When Rh6As3P in Fmm2 is calculated with r²SCAN, the mean nearest-neighbour (NN) distance of arsenic for a coordination number of 7 is 2.490 Å. When orthorhombic Rh6AsP3 in Fmm2 is calculated with r²SCAN, the mean nearest-neighbour (NN) distance of arsenic for a coordination number of 7 is 2.483 Å.